First-principles data

YScInN3 [I4mm, no. 107], (001) in-plane biaxial strain of +1.6%, no out-of-plane cell relaxation
functional: PET-OMat-S (machine-learned potential)
total energy per atom referenced to zero strain: 7.481 meV/atom
mean biaxial stress (tension positive): 5.418 GPa